DFT results

When a sheet of CaMnCl6 (C2) (1 layer) is calculated with DFT-LDA, the E_vac − E_CBM is 6.33 eV.
When a (001)-oriented surface of Pb2SO4F2 (C2/c, no. 15) (4.1 Å thick layer) is calculated with r2SCAN meta-GGA, the E_vac − E_CBM is 1.57 eV.
When a (11-20)-oriented surface of In2Ga2N3As (R3m, no. 160) (5.3 Å thick layer) is calculated with rev-vdW-DF2, the E_vac − E_CBM is 4.87 eV.
We ran HSE06 hybrid DFT on the (100) surface of Rb2CuAuCl2Br4 (I4/mmm) (14.8 Å film) and found that its E_vac − E_CBM is 5.36 eV.
We ran r2SCAN meta-GGA on a (110)-oriented surface of Pb5S3Se2 (C2/m, no. 12) (8.0 Å thick layer) and found that its E_vac − E_CBM is 3.49 eV.
When a (010)-oriented surface of Ba2CN2Br2 (C2/m, no. 12) (4.6 Å thick layer) is calculated with DFT (PBEsol), the E_vac − E_CBM is 1.85 eV.
When a (100)-oriented surface of GaAl4As2Sb3 (I-4m2, no. 119) (4.2 Å thick layer) is calculated with DFT (PBEsol), the E_vac − E_CBM is 3.96 eV.
When a (110)-oriented surface of chalcopyrite InGaSb2 (13.4 Å thick layer) is calculated with HSE06 hybrid DFT, the E_vac − E_CBM is 3.79 eV.
We ran r2SCAN meta-GGA on a Sb atom occupying a P lattice site in a sheet of AgP2VS6 (sublattice concentration 1/4) (remark: not the ground state; doubtful) and found that its E_vac − E_CBM is 5.67 eV.
When a (100)-oriented surface of Na2AgAsS4 (I-4, no. 82) (7.0 Å thick layer) is calculated with r2SCAN meta-GGA, the E_vac − E_CBM is 3.92 eV.
We ran r2SCAN meta-GGA on a sheet of Hf2ZrSe6 and found that its E_vac − E_CBM is 5.01 eV.
We ran DFT (PBEsol) on a (11-20)-oriented surface of NaHS (R3m, no. 160) (11.1 Å thick layer) and found that its E_vac − E_CBM is 2.31 eV.
We ran PBEsol+D3(BJ) on a (100)-oriented surface of K2CN2 (C2/m, no. 12) (10.9 Å thick layer) and found that its E_vac − E_CBM is 1.26 eV.
We ran rVV10 on a two-dimensional (2D) nanosheet of Ca2CdI6 (P-31m, no. 162) (thickness 1 layer) and found that its E_vac − E_CBM is 4.01 eV.
We ran DFT (PBEsol) on a (11-20)-oriented surface of RbLaS2 (R-3m, no. 166) (4.3 Å thick layer) and found that its E_vac − E_CBM is 1.77 eV.
When the (010) surface of Ba2HfOS3 (Immm) (12.4 Å film) is calculated with HSE06 hybrid DFT, the E_vac − E_CBM is 2.42 eV.